Task: estimate the SevenNet-l3i5 (machine-learned potential) result for Sb substituting for Cu in Cu2O (Pn-3m) (1 in 16).
Answer: substitution energy E_sub -0.30 eV

Q: What does rVV10 give for hafnium-site tantalum (Ta(Hf)) in monoclinic HfTiTe4 (P2/m, No. 10) (1 in 4)?
A: The average DOS within approximately ±0.4 eV of the Fermi level is 0.545 states/eV per atom.

Task: estimate the r2SCAN result for the (0001) surface of rhombohedral MnPt3Sb8 (R-3, No. 148) (7.4 Å film) (remark: not the ground state).
Answer: net magnetic moment μ 0.19 μB per atom

Q: What does HSE06 give for the (001) surface of orthorhombic ScAgSe2 (P212121, No. 19) (19.6 Å film)?
A: The calculated bandgap energy is 1.76 eV.

Q: What does LDA give for rhombohedral Y8BTe4Se3 (R-3m, No. 166)?
A: The average DOS within approximately ±0.4 eV of the Fermi level is 0.370 states/eV per atom.

Task: estimate the HSE12s result for scandium-site yttrium (Y(Sc)) in cubic Sc2IrAl (Fm-3m, No. 225) (1 in 16).
Answer: average DOS within approximately ±0.4 eV of the Fermi level 0.293 states/eV per atom

Task: estimate the TM result for Fe10CoPd (C2/m).
Answer: calculated bandgap energy 0.00 eV

Task: estimate the HISS result for the (010) surface of monoclinic Ag2Al (P21/m, No. 11) (10.4 Å film).
Answer: work function Φ 4.07 eV

Q: What does r2SCAN give for chromium-site iron (Fe(Cr)) in cubic Cr6AlP (Pm-3, No. 200) (1 in 24)?
A: The average DOS within approximately ±0.4 eV of the Fermi level is 0.713 states/eV per atom.

Task: estimate the LDA result for tetragonal Y5NiSe4 (I4/m, No. 87).
Answer: calculated bandgap energy 0.00 eV

Q: What does OFR2 give for a neutral Al-on-Cr antisite in ZrCr2Al4 (I4/mmm) (28-atom cell)?
A: The average DOS within approximately ±0.4 eV of the Fermi level is 0.671 states/eV per atom.

Q: What does r²SCAN+SOC give for the neutral platinum vacancy (V(Pt)) (next to 2 Al and 10 Pt) in hexagonal Pt5Al (P-62m, No. 189) (36-atom cell)?
A: The average DOS within approximately ±0.4 eV of the Fermi level is 0.845 states/eV per atom.

Q: What does PET-OMAD-S (machine-learned potential) give for the (100) surface of NbW2Mo4 (I4mm) (6.3 Å film) (remark: doubtful: the cells may differ in a second way, such as a distortion that only some of them made, so their differences needn't come from the stated change)?
A: The surface energy σ is 3.66 J m-2.

Task: estimate the HSE06 result for the neutral ruthenium vacancy (V(Ru)) (next to 2 Rh and 10 Ru) in rhombohedral Ru5Rh (R32, No. 155) (24-atom cell, Ru-rich) (remark: doubtful: it includes the strain energy of another functional's geometry).
Answer: defect formation energy 2.94 eV

Q: What does PBEsol+D3(BJ) give for Ba2Mg17 (R-3m)?
A: The average DOS within approximately ±0.4 eV of the Fermi level is 0.512 states/eV per atom.

Task: estimate the PBEsol result for cubic Ru2GeSi (Fm-3m, No. 225).
Answer: average DOS within approximately ±0.4 eV of the Fermi level 0.198 states/eV per atom